Simulation summary

| crystal | space group | theory | remark | calculated band gap E$_g$ [eV] |
|---|---|---|---|---|
| monoclinic Tl$_5$TaSe$_6$ | C2/m | r²SCAN+rVV10 | - | 0.00 |
| tetragonal Tl$_2$CdSiS$_4$ | I-42m | HSE | - | 1.61 |
| monoclinic K$_3$CeBr$_6$ | P2$_1$/c | HSE | - | 4.85 |
| monoclinic K$_2$LaNpS$_4$ | P2/m | HSE | - | 1.95 |
| monoclinic AgNbTe$_2$ | Cm | HSE | - | 0.00 |
| tetragonal Ca$_4$Cu$_3$Sb$_8$ | P-4m2 | r²SCAN+rVV10 | - | 0.00 |
| tetragonal YRu$_2$SiP | I4mm | r²SCAN | - | 0.00 |
| monoclinic Sc$_4$Bi$_2$AsP | P2/m | HSE | - | 0.00 |
| Li2YUF8 | I-4 | HSE | - | 3.20 |
| boyleite (ZnSO$_4$·4H$_2$O) | - | HSE | - | 6.92 |
| monoclinic Li$_4$FeTaO$_6$ | C2 | r²SCAN+U | - | 2.81 |
| KLi2NpBr6 | R3 | HSE | - | 3.84 |
| triclinic C$_{17}$H$_{15}$NO$_5$ | P-1 | HSE | - | 3.44 |
| tetragonal Cu$_2$AuPSe$_4$ | I-42m | HSE | - | 0.74 |
| tetragonal Y$_2$MgIn$_9$ | P4/mmm | r²SCAN | - | 0.00 |
| triclinic C$_{17}$H$_{19}$IrOS | P-1 | r²SCAN+rVV10 | - | 2.06 |
| tetragonal Fe$_2$PtGa | P4/mmm | r²SCAN | - | 0.00 |
| orthorhombic TaIrSi | Pnma | r²SCAN | - | 0.00 |
| Sc2HfIr3Ge3 | Amm2 | r²SCAN | - | 0.00 |
| monoclinic Ca$_2$Mg$_3$Si$_4$ | C2/m | HSE | - | 0.00 |
| triclinic Li$_4$Mn$_3$O$_7$ | P-1 | HSE | - | 2.75 |
| Mg2NiIrO6 | P21/c | HSE | - | 0.77 |
| monoclinic Cs$_2$FeGaS$_4$ | C2 | HSE | - | 2.95 |
| trigonal KAgSO$_4$ | P31c | HSE | - | 4.41 |
| Ba2SrMoO6 | P21/c | HSE | - | 3.61 |
| rhombohedral K$_4$Pb$_3$O$_8$ | R-3m | HSE | - | 1.93 |
| monoclinic CsTe$_4$ | P2$_1$/c | r²SCAN+rVV10 | - | 0.62 |
| tetragonal Fr$_4$TiSe$_4$ | I-42m | HSE | - | 3.08 |
| orthorhombic BaPrAgSe$_2$S | Cmcm | r²SCAN+rVV10 | 4f levels left out | 1.59 |
| cubic K$_2$ScPuO$_6$ | Fm-3m | r²SCAN | - | 1.92 |
| triclinic TlHIF$_7$ | P-1 | HSE | - | 5.71 |
| hexagonal Rb$_4$Au$_6$S$_5$ | P-62c | HSE | - | 2.44 |